C₁₂H₁₄N₄O₆Cd (P1̄) by HSE06+D3(BJ) (remark: doubtful: it includes the strain energy of another functional's geometry) => E_form -0.42 eV atom⁻¹